DFT results

AlInSe₂(112̄0) surface [R3m], film 9.3 angstroms in thickness | DFT (PBEsol) | surface energy γ: 0.35 J m⁻²